DFT results

Formula & Symmetry & Theory & Remark & Energy of mixing from SnGeSe3 and SnGeS3 in the P21/c structure [meV/atom] \\
\hline
Sn4Ge4Se7S5 & P1 & LDA & doubtful: it includes the strain energy of another functional's geometry & 20.99 \\